Simulation summary

Crystal & System & Theory & Remark & Standard deviation of the complete electron paramagnetic resonance line shape from hyperfine coupling to indium, gallium and hydrogen nuclei [mT] & Residual In, Ga and H hyperfine-induced ESR width without the dominant nucleus (SD of the full spectrum about its centre) [mT] & Participation ratio P of the spin distribution (~180-atom cell, whole cell = 1) \\
\hline
amorphous form of Ga$_{2}$O$_{3}$ & O vacancy holding one H (charge 0; as H on metal; the missing O was bonded to 3 Ga; nearest metals Ga at 1.5 Å, Ga at 2.0 Å, Ga at 3.0 Å, Ga at 3.2 Å and Ga at 3.3 Å) & LAK on r2SCAN geometries & not checked against measurements; a learned potential made the glass; this form is never the stable one in HSE06 & 92.5 & 42.1 & 0.039 \\